Computed values

[HSE06 + SOC] AlP/Al₀.₃₇₅Ga₀.₆₂₅As₀.₉₃₇₅Sb₀.₀₆₂₅ heterojunction, strained to GaAs (001): electron barrier from the first layer into the second = 0.612 eV, hole barrier from the first layer into the second = -0.847 eV, theoretical first layer's gap = 1.886 eV, theoretical second layer's gap = 1.652 eV
[HSE06 + SOC] InAsP (P content 31.25%)/InAsP (P content 68.75%) heterojunction, strained to InAs₀.₆₈₇₅P₀.₃₁₂₅ (110): electron barrier from the first layer into the second = 0.107 eV, hole barrier from the first layer into the second = 0.126 eV, theoretical first layer's gap = 0.606 eV, theoretical second layer's gap = 0.839 eV
[HSE06 + SOC] InAlN (In content 12.5%)/AlGaN (Al content 93.75%) heterojunction, strained to AlN (0001): electron barrier from the first layer into the second = 0.730 eV, theoretical first layer's gap = 4.462 eV, theoretical second layer's gap = 5.474 eV
[HSE06 + SOC] Mg₀.₃₇₅Cd₀.₁₂₅Zn₀.₅O/ZnO heterojunction, strained to ZnO (101̄0): electron barrier from the first layer into the second = -0.172 eV, theoretical first layer's gap = 3.009 eV, theoretical second layer's gap = 2.471 eV
[a dielectric-dependent hybrid + SOC] CaZrO₃/SrTiO₃ heterojunction, strained to SrTiO₃ (001) (remark: this method failed a lab check: barrier for electrons): electron barrier from the first layer into the second = -2.063 eV
[HSE06 + SOC] CdS0.4375Se0.5625/Zn0.625Cd0.375S0.125Se0.875 on InP(001): electron barrier from the first layer into the second = 0.391 eV, hole barrier from the first layer into the second = -0.162 eV, theoretical first layer's gap = 1.601 eV, theoretical second layer's gap = 1.830 eV
[HSE06 + SOC] Al0.125Ga0.875P/Al0.9375Ga0.0625P on GaP(001): electron barrier from the first layer into the second = -0.509 eV, hole barrier from the first layer into the second = 0.482 eV, theoretical first layer's gap = 2.230 eV, theoretical second layer's gap = 2.203 eV
[HSE06 + SOC] AlGaN (Al content 87.5%)/AlGaN (Al content 68.75%) heterojunction, strained to AlN (0001): electron barrier from the first layer into the second = -0.313 eV, theoretical first layer's gap = 5.327 eV, theoretical second layer's gap = 4.797 eV
[HSE06 + SOC] InAs₀.₆₂₅P₀.₂₅Sb₀.₁₂₅/HgZnTe (Hg content 31.25%) heterojunction, strained to GaSb (110) (remark: this method failed a lab check: barrier for electrons): electron barrier from the first layer into the second = 0.950 eV
[HSE06 + SOC] AlP/AlAs0.375P0.625 on AlP(001): electron barrier from the first layer into the second = 0.031 eV, hole barrier from the first layer into the second = -0.328 eV, theoretical first layer's gap = 2.250 eV, theoretical second layer's gap = 1.952 eV
[HSE06 + SOC] In₀.₆₂₅Ga₀.₃₇₅As₀.₃₁₂₅Sb₀.₆₈₇₅/In₀.₁₂₅Al₀.₈₇₅As₀.₁₂₅Sb₀.₈₇₅ heterojunction, strained to InAs (001): electron barrier from the first layer into the second = 0.859 eV, hole barrier from the first layer into the second = 0.359 eV, theoretical first layer's gap = 0.191 eV, theoretical second layer's gap = 1.408 eV
[HSE06 + SOC] GaAsSb (Sb content 43.75%)/AlAsSb (Sb content 25%) heterojunction, strained to InP (001): electron barrier from the first layer into the second = 0.244 eV, hole barrier from the first layer into the second = 0.566 eV, theoretical first layer's gap = 0.690 eV, theoretical second layer's gap = 1.500 eV
[HSE06 + SOC] InAlAs (In content 43.75%)/InAlAs (In content 56.25%) heterojunction, strained to InP (001): electron barrier from the first layer into the second = -0.169 eV, hole barrier from the first layer into the second = -0.066 eV, theoretical first layer's gap = 1.528 eV, theoretical second layer's gap = 1.293 eV
[a dielectric-dependent hybrid + SOC] β-Al₀.₅In₀.₂₅Ga₁.₂₅O₃/β-(In₀.₁₂₅Ga₀.₈₇₅)₂O₃ heterojunction, strained to β-Al₀.₅In₀.₂₅Ga₁.₂₅O₃ (2̄01): electron barrier from the first layer into the second = -0.316 eV, theoretical first layer's gap = 5.127 eV, theoretical second layer's gap = 4.841 eV
[HSE06 + SOC] GaAsP (P content 81.25%)/ZnSSe (Se content 62.5%) heterojunction, strained to ZnS₀.₉₃₇₅Te₀.₀₆₂₅ (110) (remark: this method failed a lab check: barrier for electrons): electron barrier from the first layer into the second = 0.019 eV
[HSE06 + SOC] AlGaN (Al content 75%)/AlGaN (Al content 12.5%) heterojunction, strained to AlN (0001): electron barrier from the first layer into the second = -0.812 eV, theoretical first layer's gap = 5.042 eV, theoretical second layer's gap = 3.584 eV
[a dielectric-dependent hybrid + SOC] β-Al₁.₂₅In₀.₅Ga₀.₂₅O₃/β-Al₀.₅In₀.₂₅Ga₁.₂₅O₃ heterojunction, strained to β-Al₀.₅In₀.₂₅Ga₁.₂₅O₃ (010): electron barrier from the first layer into the second = -0.206 eV, theoretical first layer's gap = 5.577 eV, theoretical second layer's gap = 5.135 eV
[HSE06 + SOC] InGaAs (In content 25%)/GaAs heterojunction, strained to Al₀.₄₃₇₅Ga₀.₅₆₂₅As (001): electron barrier from the first layer into the second = 0.239 eV, hole barrier from the first layer into the second = 0.106 eV, theoretical first layer's gap = 0.945 eV, theoretical second layer's gap = 1.290 eV
[HSE06 + SOC] Zn₀.₃₁₂₅Mg₀.₆₈₇₅Se₀.₈₇₅Te₀.₁₂₅/CdMgS (Cd content 93.75%) heterojunction, strained to InP (110): electron barrier from the first layer into the second = -0.903 eV, hole barrier from the first layer into the second = 0.372 eV, theoretical first layer's gap = 2.720 eV, theoretical second layer's gap = 2.189 eV
[HSE06 + SOC] AlGaAs (Al content 37.5%)/InAlP (In content 75%) heterojunction, strained to GaAs (001): electron barrier from the first layer into the second = -0.124 eV, hole barrier from the first layer into the second = 0.314 eV, theoretical first layer's gap = 1.812 eV, theoretical second layer's gap = 2.002 eV
[HSE06 + SOC] Al₀.₈₁₂₅Ga₀.₁₈₇₅As₀.₄₃₇₅Sb₀.₅₆₂₅/GaSb heterojunction, strained to AlP₀.₁₈₇₅Sb₀.₈₁₂₅ (001): electron barrier from the first layer into the second = -0.118 eV, hole barrier from the first layer into the second = -0.619 eV, theoretical first layer's gap = 1.391 eV, theoretical second layer's gap = 0.654 eV
[HSE06 + SOC] In₀.₁₂₅Al₀.₁₈₇₅Ga₀.₆₈₇₅P/GaAsP (P content 68.75%) heterojunction, strained to GaAs₀.₃₁₂₅P₀.₆₈₇₅ (001): electron barrier from the first layer into the second = 0.148 eV, hole barrier from the first layer into the second = -0.286 eV, theoretical first layer's gap = 2.194 eV, theoretical second layer's gap = 2.056 eV
[HSE06 + SOC] In0.4375Ga0.5625As0.4375P0.5625/In0.125Al0.875As on GaAs(110): electron barrier from the first layer into the second = 0.118 eV, hole barrier from the first layer into the second = 0.243 eV, theoretical first layer's gap = 1.453 eV, theoretical second layer's gap = 1.813 eV
[a dielectric-dependent hybrid + SOC] β-(Al₀.₃₇₅Ga₀.₆₂₅)₂O₃/β-Al₁.₅In₀.₂₅Ga₀.₂₅O₃ heterojunction, strained to β-Ga₂O₃ (010): electron barrier from the first layer into the second = 0.198 eV, theoretical first layer's gap = 5.781 eV, theoretical second layer's gap = 6.176 eV
[HSE06 + SOC] Zn₀.₈₁₂₅Mg₀.₁₈₇₅Se₀.₀₆₂₅Te₀.₉₃₇₅/Hg₀.₄₃₇₅Zn₀.₅₆₂₅Se₀.₁₂₅Te₀.₈₇₅ heterojunction, strained to ZnTe (001): electron barrier from the first layer into the second = -0.951 eV, hole barrier from the first layer into the second = -0.366 eV, theoretical first layer's gap = 2.050 eV, theoretical second layer's gap = 0.733 eV
[HSE06 + SOC] ZnSe/In₀.₃₇₅Al₀.₄₃₇₅Ga₀.₁₈₇₅P heterojunction, strained to Ge (110) (remark: this method failed a lab check: barrier for electrons): electron barrier from the first layer into the second = 0.120 eV
[HSE06 + SOC] MgSe/HgMgSe (Hg content 68.75%) heterojunction, strained to CdS₀.₃₇₅Se₀.₆₂₅ (001): electron barrier from the first layer into the second = -1.783 eV, hole barrier from the first layer into the second = -0.959 eV, theoretical first layer's gap = 3.445 eV, theoretical second layer's gap = 0.702 eV
[HSE06 + SOC] AlAs/In0.25Al0.75As0.4375P0.5625 on GaAs(110): electron barrier from the first layer into the second = -0.037 eV, hole barrier from the first layer into the second = 0.086 eV, theoretical first layer's gap = 1.969 eV, theoretical second layer's gap = 2.018 eV
[HSE06 + SOC] SiSn (Sn content 9.375%)/Si₀.₆₈₇₅Ge₀.₂₈₁₂₅Sn₀.₀₃₁₂₅ heterojunction, strained to Si₀.₅Ge₀.₅ (001): electron barrier from the first layer into the second = 0.112 eV, hole barrier from the first layer into the second = -0.025 eV, theoretical first layer's gap = 0.839 eV, theoretical second layer's gap = 0.927 eV
[a dielectric-dependent hybrid + SOC] BaSnO₃/Sr₀.₅Pb₀.₅Zr₀.₅Ti₀.₅O₃ heterojunction, strained to BaSnO₃ (001) (remark: this method failed a lab check: barrier for electrons): electron barrier from the first layer into the second = 1.637 eV
[a dielectric-dependent hybrid + SOC] β-Al1.5Ga0.5O3/β-Ga2O3 on β-Al0.75Ga1.25O3(−201): electron barrier from the first layer into the second = -1.251 eV, theoretical first layer's gap = 6.859 eV, theoretical second layer's gap = 5.210 eV
[HSE06 + SOC] InGaAs (In content 93.75%)/InGaSb (In content 25%) heterojunction, strained to AlSb (001): electron barrier from the first layer into the second = 0.749 eV, hole barrier from the first layer into the second = -0.549 eV, theoretical first layer's gap = 0.146 eV, theoretical second layer's gap = 0.346 eV